Simulation summary

We ran r2SCAN on the Ca_Ni defect in Ni3Si in Pm-3m and found that its Bader charge on Ca is 1.11 e, its local magnetic moment on Ca is 0 μ_B, its relaxation volume is 15.3 Å³, its d_min(Ca-Ni) is 2.57 angstrom and its d_min(Ca-Si) is 2.70 angstrom.